Calculated properties

Rh5Ge3 (Cmmm, #65) by r2SCAN+SOC -> energy of formation -0.41 eV per atom